## NaZnSn in P63/mmc
PBE results
average DOS within approximately ±0.2 eV of the Fermi level: 0.320 states/eV per atom

## Si2C3 in R3m, No. 160
LDA results
volume: 9.1 Å³ per atom